Crystal	Space group	Case	Method	Remark	Result
Ga₅Ho₃	Cmcm, #63	(112)-oriented surface	r2SCAN	-	work function φ 3.77 eV
ordered CoSn₁.₇₅Ge₀.₂₅	Amm2, #38	-	r2SCAN	-	modulus of elasticity in shear 63 GPa; modulus of elasticity 158 GPa
CsNaSiAs2	Cmme	(010) surface	r²SCAN+rVV10	-	ionization potential (semilocal DFT) 1.87 eV; semilocal EA 0.79 eV
V₂Pb₂O₇	C2/m, #12	(021)-oriented surface	r2SCAN	-	γ_surf 0.33 J m⁻²
In₃Te₂	R3̄m, #166	(011̄5)-oriented surface	RPBE	relaxed again to a volume 13% larger than its try's	RPBE adsorption energy of CO -0.02 eV; RPBE adsorption energy of COOH 0.26 eV; E_ads(CO) − E_ads(COOH) (RPBE) -0.28 eV
Os₃CoY₂Si₄	P4₂/mcm, #132	-	r2SCAN	-	B0 170 GPa
Ru₆Li₇O₁₈	C2/m, #12	-	r2SCAN	-	atomic volume 10.6 A^3/atom
Bi₃Sb₂Br₁₅	Cmc2₁, #36	substitutional Pb on the Bi site (Pb_Bi)	the study of a defect (r²SCAN+rVV10, against HSE06's band edges, with one trapped carrier's self-interaction removed)	-	energy of formation of the defect with the Fermi energy at the gap centre, in the growth limit that favours it 0.41 eV